Crystal, Space group, Theory, Mean nearest-neighbour distance of Sn [Å], Mean nearest-neighbour distance of Ge [Å]
Sn3Ge3Si5C, Cm, r²SCAN, 2.378, 2.267